DFT results

coherent Si0.5Ge0.5/Si(001) heterostructure with Si0.5Ge0.5 strained to the substrate, Ge atom (bonded to 2 Si at 2.42 Å and 1 Ge at 2.52 Å; 2.1 Å from the defect's centre; 0.8 Å into the Si0.5Ge0.5 from the interface) at a Ge vacancy (charge -1; spin moment 1 μB; 2.1 Å into the Si0.5Ge0.5 from the interface) in a stack by HSE06 ΔSCF (remark: atoms' shifts narrowly missed their lab check; one small model of the interface; the mean of any spin-split line) -> core-level Ge 2p binding-energy shift (relative to the same atom without the defect) -0.83 eV
ligand exchange [La(H2PO4)(H2O)8]²⁺ + H2PO4⁻ ⇄ [La(H2PO4)2(H2O)6]⁺ + 2 H2O in aqueous medium, ligand, in any protonation state: phosphate by r2SCAN-D4/SMD//B3LYP-D4 with 12 explicit outer waters (remark: the same calculation in ωB97M-V/SMD missed its lab check; the method's mean absolute error on like measurements is 2.9 log units) -> log10 of the binding constant at 25 °C 2.2
low-density amorphous structure of InGaZnO4 at 5.24 grams per cubic centimetre, In atom (neighbours O at 2.08, 2.08, 2.17, 2.21, 2.22 and 2.48 Å; nearest metal Ga at 3.02 Å; 3.45 Å from the defect) at an O vacancy holding one H (charge 0; as H on metal; the missing O was bonded to 2 In and 1 Ga; nearest metals Ga at 2.0 Å, In at 2.3 Å, In at 2.9 Å, Ga at 3.0 Å and In at 3.5 Å) by r2SCAN (remark: a learned potential made the glass; it may ionize in a larger cell; this form is never the stable one in HSE06) -> net s spin on the atom (in its PAW sphere) 0.007 electrons, net p spin on the atom (in its PAW sphere) 0.002 electrons, net d spin on the atom (in its PAW sphere) 0.000 electrons
Ag diffusion along the Σ3 (112)[1-10] symmetric tilt grain boundary in fcc Rh by PBEsol (remark: the same calculation in r2SCAN missed its lab check) -> activation energy including any defect formation (along [1-10]) 2.67 eV, activation energy including any defect formation (along [11-1]) 2.86 eV, activation energy in the easiest direction minus the bulk's -1.15 eV, activation energy in the easiest direction minus the bulk's, plus the segregation energy -1.52 eV
O dangling bond (backed by one Si) with added H near the interface of amorphous SiO2 on monolayer MoS2, in the amorphous SiO2, 2.4 Å away from interface 2 by HSE06+D3(BJ) (remark: one site in one model; shallow levels aren't counted; a lower structure may be missing) -> stable charge across the gap of monolayer MoS2 0.00 e
the reaction N2H4* + F* → NH2NH* + HF* on Ir(100) by harmonic transition-state theory on optB88-vdW//rev-vdW-DF2 (remark: the same calculation in rev-vdW-DF2 missed its lab check on barriers; a lower minimum lies just before the saddle) -> log10 of the forward rate constant in s⁻¹ (200 °C, per site at unit coverages) 12.5, log10 of the forward rate constant in s⁻¹ (300 °C, per site at unit coverages) 12.9, log10 of the forward rate constant in s⁻¹ (400 °C, per site at unit coverages) 13.1
reaction Ta((CH3)3CN)(N(CH3)2)* → Ta(N(CH3)2)* + (CH3)3CN* on Al-terminated Al3Ta(110) precovered with 17.2 Al per nm², in-plane cell area 1.4 nm² by optB88-vdW//rev-vdW-DF2 (remark: the same calculation in rev-vdW-DF2 missed its lab check on clean surfaces' barriers; the barrier may be too high, as the path starts above the reactants' lowest state; the saddle has no imaginary mode on a rigid slab; the surface itself rearranges; a lower path, on which other bonds change too, may exist) -> energy of the transition state less that on the clean surface, both relative to the gas -0.39 eV
bare AlN (10-10) substrate, B atom (bonded to 3 F, and to N of the surface) of intact adsorbed BF3, θ = 1.08 nm⁻² by r2SCAN+rVV10 (remark: at best metastable, as a reacted form is lower; a bond of the surface opens) -> shortest bond length B-F 1.33 Å, longest bond length B-F 1.51 Å, bond length B-N (to the surface) 1.56 Å, height above the adsorbate-free surface's top heavy atom 1.4 Å
Ru(0001) with 0.25 ML of O in hcp hollows, (2×2), band of the symmetric C-H stretch of CH3 bonded to C (one mode per cell) at the reacting site after the step Pt(MeCp)Me3 → Pt(MeCp)Me2* + Me*, in-plane cell area of 1.0 nm² by PBEsol (remark: not checked against measurements; the product may have lower forms) -> infrared intensity (per cell, field normal to the surface) 6.5 km/mol
Al0.25Ga0.75N grown pseudomorphically on GaN(0001), Ga atom (bonded to 4 N at 1.91 to 1.95 Å; 3.8 Å from the defect's centre; 1.0 Å into the GaN from the interface at the Ga face (0001) of GaN) at interstitial H (charge -1; 2.3 Å into the Al0.25Ga0.75N from the interface at the Ga face (0001) of GaN) in a stack by HSE06 ΔSCF (remark: atoms' shifts narrowly missed their lab check; one small model of the interface; the alloy is an ordered stand-in) -> core-level Ga 2p binding-energy shift (relative to the same atom without the defect) -0.44 eV
an O vacancy near the interface of orthorhombic Hf0.5Zr0.5O2(100) on amorphous Al2O3, 3.9 Å into the amorphous Al2O3 from interface 2, at a site bonded to 3 Al, Fermi level at the VBM of orthorhombic Hf0.5Zr0.5O2, against O2 molecules by r2SCAN (remark: one site in one model; not checked against measurements) -> formation energy (charge +1) 3.96 eV
reactant complex of the gas-phase protolysis Pt(MeCp)(CH3)2(OH) + H2O → Pt(MeCp)(CH3)(OH)2 + CH4, total electron spin 0 by ωB97X-D3(BJ) -> H-C distance (bond that the reaction forms) 3.42 Å, H-C Mayer bond order (bond that the reaction forms) 0.00